Computed values

r2SCAN+rVV10 gives the etch step (*O)3Si(OSi(CH3)3) + HF(g) + HF(g) → (*O)2SiF(OSi(CH3)3) + *OH + HF(g) (HF breaking the Si-O back bond, with a second HF as the proton's relay) on amorphous SiO2 with 2.1 OSiMe3 and 2.1 OH per nm² (at the Si that starts bonded to O at 1.60, O at 1.60, O at 1.66 and O at 1.66 Å, whose 1.66 Å bond breaks, 1.45 nm² cell) (remark: not checked against measurements; one patch of a glass that a learned potential made; one site of one small amorphous model; the reference surface relaxed to a lower form) a ΔE<sub>ads</sub> of the co-adsorbed reactant pair (negative if favorable) of -0.99 eV, an E<sub>rxn</sub> (non-interacting products minus non-interacting reactants) of -0.93 eV, a net energy change from separated reactants to separated products at the best site located of -1.46 eV and a reaction energy from separated reactants to adsorbed products of -1.50 eV.